{"compound": "amorphous SiO2 with a surface Si-CH3 density of 4.1 nm⁻²", "system": "surface C atom (bonded to 3 H, and to C of the adsorbate; 0.7 Å above the adsorbate-free surface's top heavy atom) beside reacted acetylacetone (enol) (turned into C6H11O2 (with CH3 from the slab, on Si)), surface coverage 0.69 nm⁻²", "method": "HSE06 ΔSCF on r²SCAN+rVV10 geometries", "remark": "its lab check passed, but had no case like this; one small patch, and a learned potential made the glass; other products may be lower", "carbon 1s ionisation energy referred to the adsorbate-free surface's vacuum level after calibration against a single measured line [eV]": 289.67}